mBJ gives CdSe (space group #160) a calculated smallest direct gap of 1.927 eV. Experiment gives CdSe (P63mc) a band gap of 1.74 eV (300 K). HSE06 gives Pu2C3-type Y₂C₃ (at 16 GPa) a density of states within about 0.4 eV of the Fermi level of 0.238 states/eV per atom. r2SCAN+rVV10 predicts that Hf₃SnPb₂O₉ (space group #123) (remark: doubtful) has a mean electron effective mass of 0.28 m_e. PBEsol predicts that Ru₅AgCo₄ (space group #123) (uniaxial strain ∥ [100]: +1%) has a lattice constant c of 18.38 Å, a density of 11.30 g/cm³, a mean distance to the nearest neighbour of 2.524 Å, a shortest distance from Ag to its first shell of neighbours of 2.590 Å, a longest distance from Ag to its first shell of neighbours of 2.868 Å and a mean transverse strain of -0.305 %.